DFT results

r²SCAN+rVV10 run on P-4m2 AlInAs2(100) [zincblende (110)] on I-42d CdSnAs2(110) finished: ideal work of separation = 1.59 J/m², minimum atom–atom separation across the interface = 2.43 Å, dipole at the interface = 0.11 eV